DFT (r2SCAN) predicts that a (101)-oriented surface of Mg1 O4 Rh1 Zn1 in Imma, No. 74 (half a plane of Mg termination above Zn) has an electron work function of 3.72 eV.